formula  system  theory  remark  log10(net TOF / s⁻¹) at 150 °C, without competing reactions  log10(net TOF / s⁻¹) at 250 °C, without competing reactions  log10(net TOF / s⁻¹) at 350 °C, without competing reactions
bare (0001) face of ruthenium  reaction Ru(acac)3 → C15H20O6Ru* + H* (by C-H scission; Ru(acac)3 = tris(acetylacetonato)ruthenium) at a full inhibitor layer of acetic acid (bound by AcOH → C2H3O2* + ½ H2; 7.6 per nm²), less one molecule per cell,, 1.57 nm² slab cell, gas phase at 10 Pa  transition-state theory on optB88-vdW//r2SCAN+rVV10  not checked against measurements; assumes that the H is carried off; with estimated vibrations  -6.9  -6.8  -6.7